First-principles data

r2SCAN run on amorphous phase of In-Ga-Zn-O with 1:1:2 cation stoichiometry, O atom (bonded to 2 Ga and 1 Zn; 3.62 Å from the defect) at an O vacancy with one H 3.7 Å away (charge -1; as H on metal; the missing O was bonded to 2 Ga and 1 Zn; the metals nearest to the vacant site are Zn at 1.4 Å, In at 1.9 Å, Zn at 2.3 Å, Ga at 3.0 Å and Zn at 3.3 Å) (remark: such values missed their lab check; a learned potential made the glass; metals trap two of the electrons, and in HSE06 such forms are almost never as stable as charge +1) finished: ¹⁷O quadrupolar coupling constant C_Q = 5.02 MHz, asymmetry parameter η of the electric field gradient tensor = 0.26
binary-encounter-Bethe (BEB) theory on G0W0 levels//ωB97X-D3(BJ) run on gaseous SnH3Ph, name: trihydrido(phenyl)tin (remark: this method missed its lab check) finished: total electron ionization (EI) cross-section maximum = 19.4 Å²
DD-r2SCAN run on zinc-blende GaP, P self-interstitial (P_i), net spin 0 μB at charge +1 and 1 μB at charge 0, in a metastable form at charge +1 (remark: such values missed their lab check) finished: spectral width of the emission at T = 0 K (e⁻ capture, initial q = +1) = 0.11 eV, emission linewidth at 0 K for hole capture by the 0 charge state = 0.13 eV
r2SCAN ΔSCF on r2SCAN+rVV10 geometries run on fluorinated wurtzite ZnO(10-10), with 11.9 F per nm², surface O atom (bonded to O and 2 Zn; 2.2 Å below the adsorbate-free surface's top heavy atom; one of 2 alike) beside reacted F2 (split into 2 × F (on Zn)), coverage 0.75 per nm² (remark: its lab check passed, but had no case like this; the surface is metastable, as it has a lower form; other products may be lower; less sure, as electrons probably drifted into a level that the hole pulls down) finished: E_B(O 1s) (adsorbate-free surface E_vac = 0, calibrated to one experimental line) = 538.63 eV, XPS chemical shift of O 1s from the substrate component = 1.46 eV, final-state relaxation term in BE(O 1s) − BE(substrate O 1s) = 0.60 eV